DFT results

TiN(001)/a-HfO2/TiN(001) (+5.2 O/nm²), added Mg atom (bonded to 5 O at 1.91 to 2.08 Å; 3.1 Å into the amorphous HfO2 from the electrode's outer plane) at Mg on Hf's site (3.1 Å into the amorphous HfO2 from the electrode's outer plane) in a stack by r²SCAN ΔSCF (remark: atoms' shifts narrowly missed their lab check; one small model of the interface; the stack has a lower, rebuilt form; the oxide's binding energies are probably too high) -> core-level Mg 2p binding energy (from the Fermi level, calibrated to one measured line) 49.28 eV